{"compound": "BeGeSb2", "space_group": "I-42d, #122", "method": "revTPSS", "remark": "doubtful: it includes the strain energy of another functional's geometry", "E_f [eV/atom]": 0.07}
{"compound": "Bi3Al3Cd2ZnS3", "space_group": "Cm, #8", "method": "PBEsol", "K0 [GPa]": 48}
{"compound": "Cu2TlKBr3Cl", "space_group": "P1, #1", "method": "HSE06", "average electron effective mass [m_0]": 0.68}
{"compound": "Al3CuSc2", "space_group": "R-3m, #166", "method": "WC+SOC", "DOS near EF (about ±0.2 eV) [states/eV per atom]": 0.793}
{"compound": "YIn2Sc3N6", "space_group": "Amm2, #38", "method": "HSE06", "atomic volume [Å^3/atom]": 12.3}
{"compound": "InSbS", "space_group": "P21/m", "method": "PET-OMat-S (machine-learned potential)", "atomic volume [Å^3/atom]": 29.5}
{"compound": "ZnBr3", "space_group": "C2, #5", "system": "constrained to the CdBr3 lattice", "method": "HSE12", "remark": "doubtful: it relaxed to a cell whose proportions differ from the given one's by over 8%", "minimum optical phonon frequency ω_min at the Γ point (imaginary modes negative) [cm⁻¹]": 21.08}
{"compound": "Pb3SnMo2", "space_group": "Fmm2, #42", "method": "HSE06", "E_f [eV/atom]": 0.30}
{"compound": "CdZn4Se2Te3", "space_group": "R3m", "system": "+1% uniaxial strain along [1-100]", "method": "r2SCAN+D4", "energy difference ΔE with respect to the unstrained lattice [meV per atom]": 0.534, "σ (uniaxial, tension positive) [GPa]": 0.631}
{"compound": "NiRu2", "space_group": "P-3m1, #164", "system": "(0001) in-plane biaxial strain of +0.8%", "method": "HISS", "theoretical VBM–CBM gap [eV]": 0.00}
{"compound": "Fe2Co2Ni3Pt", "space_group": "Fmmm", "method": "PET-OMat-S (machine-learned potential)", "vt (polycrystal) [km s⁻¹]": 3.008, "Debye temperature (elastic) [K]": 438.8}
{"compound": "SrZnC2O6", "space_group": "R-3", "system": "+1.5% biaxial strain in the (10-10) plane, other dimensions held", "method": "BLYP", "theoretical minimum direct band gap [eV]": 4.243}
{"compound": "Ga4NP2As", "space_group": "R3m, #160", "method": "r2SCAN", "cell parameter a [Å]": 3.745, "cell length c [Å]": 36.69, "ρ [g/cm3]": 4.806, "average nearest-neighbour interatomic distance [Å]": 2.219}
{"compound": "SrHe2TiF6", "space_group": "Fm-3m, #225", "method": "r2SCAN", "remark": "without LO-TO splitting", "highest optical phonon frequency at Γ [cm⁻¹]": 641}
{"compound": "Al3CoTa2", "space_group": "R-3m, #166", "system": "pressure: 2.5 GPa", "method": "r2SCAN", "phonon-limited basal-plane resistivity at room temperature [μΩ cm]": 41.80, "phonon resistivity ρph parallel to c at room temperature [μΩ cm]": 31.76, "electron-phonon coupling strength λ": 0.377, "average distance an electron travels between collisions at room temperature [nm]": 3.943}
{"compound": "AlGaInYN4", "space_group": "Pm, #6", "method": "HSE06", "remark": "doubtful: it includes the strain energy of another functional's geometry", "E_f [eV/atom]": -0.83}